Calculated properties

Compound & Symmetry & Method & Result \\
\hline
hexagonal Mg-Ni-Sn compound MgNi$_{6}$Sn$_{6}$ & P6/mmm & r²SCAN & mean net atomic charge of Mg from Bader analysis 1.60 e; mean net atomic charge of Ni from Bader analysis -0.31 e; mean net atomic charge of Sn from Bader analysis 0.05 e \\
PuTlNa2I6 & #146 & r2SCAN+U & net magnetization 0.50 μB per atom \\